Crystal	Case	Method	Remark	Result
LiNbO3-type LiTaO3	Ga dopant on a Ta site	DFT (r2SCAN)	-	Bader charge of the Ga atom in charge state +2 2.04 e
fivefold-coordinated site on GaF3(01-12)	top Ga atom (originally bonded to 5 F) carrying 3 Me2amd (the surface has 3 F fewer; Me2amd = N,N'-dimethylacetamidinate), surface area of 2.01 nm² per cell	r2SCAN+rVV10	a state may be metastable	Bader net atomic charge (NAC) of Ga 2.00 e; total ligand charge from Bader analysis -1.40 e; outward shift of the Ga atom 1.72 Å; smallest bond length linking the gallium atom to the surface 1.97 Å; number of remaining Ga–surface bonds 3